Formula & Space group & System & Functional & Result \\
\hline
kesterite Cu2ZnGeS4 & I-4 & Ag substituting for Cu (site 1 of 2), 1 in 8 & PET-MAD-S 1.6 (machine-learned potential) & substitution energy 0.59 eV \\
monoclinic Bi$_2$Se$_3$O$_{10}$ & C2/c, #15 & As-for-Se substitution (3-fold site), 1 in 6 & HSE & lattice constant a 16.12 Å; lattice constant b 7.773 Å; lattice constant c 8.119 Å; mean distance from the doped site to its 3 nearest neighbours 1.708 Å; change in volume per atom 0.594 % \\